Q: What does B2GP-PLYP-D3(BJ)//ωB97X-D3(BJ) give for Br⁻ formation from gaseous ZnHBr by electron-induced ion-pair dissociation, leaving ZnH⁺ (remark: not checked against measurements)?
A: The thermodynamic threshold (T = 0 K) is 8.66 eV.

Q: What does B2GP-PLYP-D3(BJ)//ωB97X-D3(BJ) give for F⁻ formation from gaseous GeH2F2 by electron-induced ion-pair dissociation, leaving GeH2F⁺ (remark: not checked against measurements)?
A: The thermodynamic threshold (T = 0 K) is 10.39 eV.

Task: estimate the ωB97M-V//ωB97X-D3(BJ) result for the gas-phase dissociative ionization e⁻ + AlMe2(NH2) → AlMe2⁺ + NH2 + 2 e⁻ (remark: not checked against measurements).
Answer: thermodynamic threshold (T = 0 K) 10.76 eV

Task: estimate the r2SCAN-D4//ωB97X-D3(BJ) result for Br⁻ formation from gaseous ReBr4 by electron-induced ion-pair dissociation, leaving ReBr3⁺ (remark: not checked against measurements).
Answer: thermodynamic threshold (T = 0 K) 7.38 eV

Task: estimate the r2SCAN-D4//ωB97X-D3(BJ) result for the gas-phase dissociative electron attachment e⁻ + tBuBr → CH3CBrCH3⁻ + CH3 (parent molecule: tert-butyl bromide) (remark: not checked against measurements).
Answer: thermodynamic threshold (T = 0 K) 2.77 eV

Q: What does B2GP-PLYP-D3(BJ)//ωB97X-D3(BJ) give for the dissociative attachment process e + TiFCl → Cl⁻ + TiF in the gas phase (remark: not checked against measurements)?
A: The thermodynamic threshold (T = 0 K) is 1.49 eV.

Task: estimate the ωB97M-V//ωB97X-D3(BJ) result for the gas-phase dissociative ionization e⁻ + AlMe2(CH2tBu) → AlMe(CH2tBu) + CH3⁺ + 2 e⁻ (remark: not checked against measurements).
Answer: thermodynamic threshold (T = 0 K) 13.37 eV

Task: estimate the CCSD(T)//ωB97X-D3(BJ) result for the gas-phase ion-pair formation e⁻ + V(O)Me2 → VMe2⁺ (rearranged) + O⁻ + e⁻ (remark: not checked against measurements; some of this molecule's thresholds have a large triples correction).
Answer: thermodynamic threshold (T = 0 K) 12.11 eV

Task: estimate the PBE0-D3(BJ)//ωB97X-D3(BJ) result for the gas-phase dissociative electron attachment e⁻ + AlCl2(OtBu) → AlCl(OtBu) + Cl⁻ (remark: not checked against measurements).
Answer: thermodynamic threshold (T = 0 K) 1.38 eV

Q: What does B2GP-PLYP-D3(BJ)//ωB97X-D3(BJ) give for the gas-phase dissociative electron attachment e⁻ + SiEtCl3 → SiEtCl2⁻ + Cl (remark: not checked against measurements)?
A: The thermodynamic threshold (T = 0 K) is 2.62 eV.

Q: What does B2GP-PLYP-D3(BJ)//ωB97X-D3(BJ) give for e + SiClBr3 → Cl + SiBr3+ + 2e (dissociative ionization, gas phase) (remark: not checked against measurements)?
A: The thermodynamic threshold (T = 0 K) is 11.99 eV.

Q: What does B2GP-PLYP-D3(BJ)//ωB97X-D3(BJ) give for the gas-phase dissociative ionization e⁻ + MoCl5(SMe2) → MoCl4(SMe2)⁺ + Cl + 2 e⁻ (remark: not checked against measurements)?
A: The thermodynamic threshold (T = 0 K) is 9.90 eV.